With DD-PBE0, we obtain for one Cl atom replacing one O atom in a-InGaZnO₄ at a reduced density of 5.24 g/cm³ (threefold O site in the pristine host, with Ga at 1.82 Å and In at 2.15 and 2.19 Å) (remark: a learned potential made the glass; not checked against measurements; one site in one model; includes a lasting rearrangement of the glass) a charge-state transition level (+/-) under the CBM of -0.01 eV.